First-principles data

* W3TaS2Se6 [Pmm2], tellurium substitutional on selenium (Te_{Se}) (site 1 of 3), 1/12 substitution: OFR2 (remark: doubtful: it includes the strain energy of another functional's geometry) substitution energy 0.8 eV
* Sn7ZnO8 [Amm2], Al substituting for Sn (site 2 of 5), 1 in 14: PBEsol+D3(BJ) (remark: doubtful: it includes the strain energy of another functional's geometry) substitution energy -1.2 eV
* Ag5Al6 [C2/m], Ge substituting for Al (next to 2 Ag and 10 Al), 1 in 18: SG4 (remark: doubtful: it includes the strain energy of another functional's geometry) substitution energy 0.2 eV
* ordered TiPtCuIn0.5Al0.5 [P-4m2], tungsten substitutional on titanium (W_{Ti}) (14-fold site), 1/8 substitution: LDA (remark: doubtful: it includes the strain energy of another functional's geometry) substitution energy 2.5 eV
* NbOBr2, indium substitutional on niobium (In_{Nb}) in a sheet, 1/8 substitution: PBEsol substitution energy 2.6 eV
* ordered Mg0.125Cd0.75Zn0.125Se [I-4m2], antimony substitutional on selenium (Sb_{Se}) (next to 3 Cd and 1 Mg), 1/16 substitution: r2SCAN (remark: doubtful) substitution energy 2.7 eV
* Ni2Sc2O7 [Fd-3m], cobalt substitutional on nickel (Co_{Ni}), 1/8 substitution: PBEsol substitution energy -0.5 eV
* RuAl2 [Fddd], C substituting for Al, 1 in 32: r2SCAN substitution energy 4.6 eV
* In5NAs4 [Imm2], mercury substitutional on indium (Hg_{In}) (next to 2 N), 1/15 substitution: PBEsol (remark: doubtful: it relaxed to a cell whose proportions differ from the given one's by over 8%) substitution energy 1.1 eV
* Sc2H2ClBr3 [P3m1], sulfur substitutional on bromine (S_{Br}) (site 3 of 3), 1/12 substitution: rVV10 substitution energy 2.0 eV
* MAX-phase GaTi2C, oxygen substitutional on carbon (O_{C}), 1/8 substitution: SevenNet-0 (machine-learned potential) substitution energy -2.6 eV
* β-ThNa2F6, sulfur substitutional on fluorine (S_{F}) (3-fold site), 1/18 substitution: r2SCAN substitution energy 5.7 eV
* ordered Cd0.5Hg0.5Te [Pm], gallium substitutional on mercury (Ga_{Hg}) (site 1 of 3), 1/6 substitution: SevenNet-0+D3(BJ) (machine-learned potential) substitution energy -0.3 eV
* chalcopyrite ZnGeAs2 [I-42d], Rh substituting for Zn, 1 in 8: BLYP (remark: doubtful: it includes the strain energy of another functional's geometry) substitution energy 0.7 eV
* Al4PAs3 [I-42m], Ge substituting for P, 1 in 5: r²SCAN+rVV10 substitution energy 2.5 eV
* K2FrAs [Fm-3m], silicon substitutional on arsenic (Si_{As}), 1/8 substitution: MS1 (remark: doubtful: it includes the strain energy of another functional's geometry) substitution energy 2.7 eV
* Nb3Ir [Pm-3n], Sb substituting for Ir, 1 in 8: HSE06 substitution energy 1.5 eV
* reidite (ZrSiO4), potassium substitutional on zirconium (K_{Zr}), 1/4 substitution: HSE06 (remark: doubtful: it includes the strain energy of another functional's geometry) substitution energy 14.4 eV
* BiSnBa2O6 [Fm-3m], zirconium substitutional on tin (Zr_{Sn}), 1/4 substitution: HSE06 substitution energy -5.3 eV
* YLaLi2Te4 [P2/m], zinc substitutional on lithium (Zn_{Li}) (site 2 of 2), 1/8 substitution: LDA (remark: doubtful: it includes the strain energy of another functional's geometry) substitution energy 2.2 eV
* In2AlAs3 [C2221], Ge substituting for As (next to 2 Al and 2 In), 1 in 12: vdW-DF3-opt1 (remark: doubtful: it includes the strain energy of another functional's geometry) substitution energy 1.3 eV
* MgGeP2 [I-42d], manganese substitutional on germanium (Mn_{Ge}), 1/8 substitution: r²SCAN+rVV10 substitution energy 0.8 eV
* InRuBa2O6 [Fm-3m], mercury substitutional on indium (Hg_{In}), 1/4 substitution: LDA (remark: not the ground state; doubtful: it includes the strain energy of another functional's geometry) substitution energy 3.7 eV
* Bi3Ga3Y10 [P-62m], scandium substitutional on yttrium (Sc_{Y}) (next to 3 Bi, 2 Ga and 10 Y), 1/20 substitution: SevenNet-0 (machine-learned potential) substitution energy 0.2 eV
* GaAlN2 [R3m], O substituting for N (next to 1 Al and 3 Ga), 1 in 16: PBEsol+D3 (remark: doubtful: it includes the strain energy of another functional's geometry) substitution energy -0.9 eV
* In2PdRh [P4/mmm], cadmium substitutional on indium (Cd_{In}), 1/16 substitution: LAK (remark: doubtful: it includes the strain energy of another functional's geometry) substitution energy 0.1 eV
* HfScN2 [P63/mmc], oxygen substitutional on nitrogen (O_{N}), 1/16 substitution: HSE06 substitution energy -1.6 eV
* Cd2Zn2SeTe3 [C2], Sb substituting for Te (site 1 of 2), 1 in 12: PBEsol substitution energy 1.6 eV
* Al2In5Sb7 [Imm2], tin substitutional on antimony (Sn_{Sb}) (site 3 of 4), 1/14 substitution: PBEsol+D3(BJ) (remark: doubtful: it includes the strain energy of another functional's geometry) substitution energy 0.6 eV
* PtRh2Zr5 [Fmmm], silver substitutional on rhodium (Ag_{Rh}), 1/8 substitution: SevenNet-0 (machine-learned potential) (remark: doubtful: it relaxed to a cell whose proportions differ from the given one's by over 8%) substitution energy 1.6 eV
* Al3V2 [P4/m], cadmium substitutional on aluminum (Cd_{Al}) (next to 6 Al and 6 V), 1/18 substitution: PET-MAD-S 1.6 (machine-learned potential) substitution energy 1.3 eV
* MgSn4Se5 [C2/m], I substituting for Se (site 2 of 3), 1 in 15: PBEsol substitution energy 0.6 eV